Simulation summary

* NH2NH on the hfac-covered Ir(111) surface (1.9 hfac nm⁻²), 1.61 nm² cell, hfac: hexafluoroacetylacetonate: RPBE//rev-vdW-DF2 (remark: the same calculation in rev-vdW-DF2 missed its lab check on clean surfaces; the clean surface's cell may differ in width) change in adsorption energy from the clean surface (positive if weaker) -0.03 eV
* MoCp2Cl2 adsorbed on Mo(110) precovered with 9.1 CO per nm², 1.75 nm² cell: r2SCAN+rVV10//rev-vdW-DF2 (remark: the same calculation in rev-vdW-DF2 missed its lab check on clean surfaces; an adsorbed state may be short-lived; it may split as it lands; it binds differently on the clean surface) change in adsorption energy from the clean surface (positive if weaker) 1.20 eV